Nb2Se, (100) film, about 14 Å thick, with Ta for the outermost Nb / PBEsol / average DOS within approximately ±0.2 eV of the Fermi level 0.511 states/eV per atom
Ti3Cu2Ga (space group P4/mmm), (110) surface, 3.9 Å film / HSE06 / average DOS within approximately ±0.2 eV of the Fermi level 0.794 states/eV per atom
Co2Fe3Mn2 (110) surface (space group C2/m, #12), film 11.4 angstroms in thickness / HSE06 / average DOS within approximately ±0.2 eV of the Fermi level 0.288 states/eV per atom / spin polarisation near the Fermi level -17.57 % / maximum spin magnetic moment on a single atom 4.161 μB
MnCo3Ga4 (space group P4/mmm), (110) surface, 5.9 Å film / HSE06 / average DOS within approximately ±0.2 eV of the Fermi level 0.171 states/eV per atom / maximum spin magnetic moment on a single atom 4.125 μB
SnV5 (100) surface (space group Cmmm, #65), film 8.7 angstroms in thickness / PBEsol / average DOS within approximately ±0.2 eV of the Fermi level 1.136 states/eV per atom
Rh5ScTi4 (space group P4/mmm, #123) / r²SCAN+SOC / average DOS within approximately ±0.2 eV of the Fermi level 0.987 states/eV per atom
Au2Si2Yb, (100) film, approx. thickness 11 Å, Ag instead of the outermost Au / HSE06 (remark: doubtful) / average DOS within approximately ±0.2 eV of the Fermi level 0.334 states/eV per atom
rhombohedral Po (10-10) surface, film 9.6 angstroms in thickness / TASK / average DOS within approximately ±0.2 eV of the Fermi level 0.705 states/eV per atom
Ga2Pd7Sc (100) surface (space group I4/mmm, #139), film 6.0 angstroms in thickness / vdW-DF / average DOS within approximately ±0.2 eV of the Fermi level 0.405 states/eV per atom
Ga3Ir2NiTi3 (10-10) surface (space group P-62m, #189), film 18.4 angstroms in thickness / r²SCAN+rVV10 / average DOS within approximately ±0.2 eV of the Fermi level 0.501 states/eV per atom
AuNb4 (space group C2/m, #12) / LDA / average DOS within approximately ±0.2 eV of the Fermi level 0.925 states/eV per atom
Pt2Ni2Cu5Al (space group C2), (100) surface, 4.2 Å film / r²SCAN+rVV10 / average DOS within approximately ±0.2 eV of the Fermi level 0.572 states/eV per atom
BPd2 (010) surface (space group Pnnm, #58), film 10.2 angstroms in thickness / SG4 / average DOS within approximately ±0.2 eV of the Fermi level 0.293 states/eV per atom
Al4Co2PtRu (11-20) surface (space group R-3m, #166), film 4.1 angstroms in thickness / r2SCAN / average DOS within approximately ±0.2 eV of the Fermi level 0.381 states/eV per atom / spin polarisation near the Fermi level -22.52 % / maximum spin magnetic moment on a single atom 1.561 μB
Pt4ZnAl3 (space group I4/mmm), (100) surface, 10.0 Å film / HSE06 (remark: doubtful) / average DOS within approximately ±0.2 eV of the Fermi level 0.282 states/eV per atom
AgLaYZn (space group P4mm, #99) / PBEsol / average DOS within approximately ±0.2 eV of the Fermi level 0.978 states/eV per atom / average vF 2.739 10⁵ m/s / Hill shear modulus 24.03 GPa / isotropic Young's modulus in the Voigt–Reuss–Hill (VRH) scheme 63.90 GPa / stiffness matrix element C11 81.28 GPa / stiffness matrix element C12 51.46 GPa